formula & system & functional & remark & result \\
\hline
wurtzite ZnO co-doped with Li (8.33% of cation sites) and In (8.33% of cation sites) & σ = 0, monodomain, single SQS configuration, Zn₄₀Li₄In₄O₄₈ & DFT-r2SCAN & the same calculation in r2SCAN+rVV10 missed its lab check & piezoelectric charge constant d33 15.9 pm/V; piezoelectric charge constant d31 -7.4 pm/V; piezoelectric charge constant d15 -13.7 pm/V; effective thin-film piezoelectric constant d33,f, clamped in plane, along c 7.57 pm/V \\
polar orthorhombic HfO₂ (space group 29) with a cation-site Sn fraction of 3.12% & σ = 0, Hf₃₁SnO₆₄ SQS (one configuration), monodomain, direction 1 = longest axis, direction 3 = +P defined from the fluorite structure & DFT (LDA) & not checked against measurements & piezoelectric charge constant d33 -2.6 pm/V; piezoelectric charge constant d31 -1.8 pm/V; piezoelectric charge constant d32 -1.7 pm/V; piezoelectric charge constant d15 -1.9 pm/V; piezoelectric charge constant d24 7.0 pm/V; effective thin-film piezoelectric constant d33,f, clamped in plane, along c -3.80 pm/V \\